First-principles data

Calculations on tetragonal Cd2GeSiBi4 (I-4) with WC yield a density of states N(E) averaged over approximately EF ± 0.2 eV of 0.085 states/eV per atom.
Calculations on tetragonal Y-Pt-Ni compound Y2PtNi (P4/mmm) with HSE06 hybrid DFT yield a density of states N(E) averaged over approximately EF ± 0.2 eV of 0.484 states/eV per atom, a G_VRH of 39.40 GPa, a VRH Young's modulus of 104.3 GPa, an elastic modulus C11 of 164.8 GPa, an elastic modulus C12 of 63.72 GPa and an elastic modulus C13 of 66.19 GPa.
With DFT (PBEsol), we obtain for orthorhombic Nb-Mo-Co compound Nb3MoCo2 (Fmm2) a density of states N(E) averaged over approximately EF ± 0.2 eV of 0.944 states/eV per atom, a G_VRH of 81.26 GPa, a VRH Young's modulus of 218.2 GPa, a direction-averaged ωp of 3.333 eV, a ρ × λ (directional average) of 13.11 10⁻¹⁶ Ω m² and a Poisson's ratio (Hill) of 0.343.
With WC, we obtain for Ti2Au2CuZnAl2 (P-4m2) (on the lattice of Sc2Au2CuZnAl2) a density of states N(E) averaged over approximately EF ± 0.2 eV of 0.694 states/eV per atom.
Calculations on hexagonal zirconium copper aluminum silicide Zr3CuAl3Si2 (P-62m) with DFT (PBEsol) (remark: doubtful: the average over energy may be far from the value at the Fermi level itself, and can even change the other way) yield a density of states N(E) averaged over approximately EF ± 0.2 eV of 0.386 states/eV per atom.
Calculations on trigonal titanium nitride Ti6N (P-31m) (+0.5% biaxial strain in the (0001) plane) with MS-PBEl yield a density of states N(E) averaged over approximately EF ± 0.2 eV of 0.738 states/eV per atom, an E_strain of 0.614 meV atom⁻¹ and an average in-plane stress (tensile positive) of 1.379 GPa.
Calculations on tetragonal Ba-Eu-Y compound BaEu4Y (P4/mmm) (on the lattice of BaEu4Ca) with r2SCAN meta-GGA (remark: doubtful) yield a density of states N(E) averaged over approximately EF ± 0.2 eV of 1.426 states/eV per atom.
Calculations on tetragonal CaGeN (P4/nmm) (+3% uniaxial strain along [001]) with DFT (PBEsol) yield a density of states N(E) averaged over approximately EF ± 0.2 eV of 0.176 states/eV per atom, an E_strain of 10.42 meV atom⁻¹ and a σ (uniaxial, tension positive) of 6.745 GPa.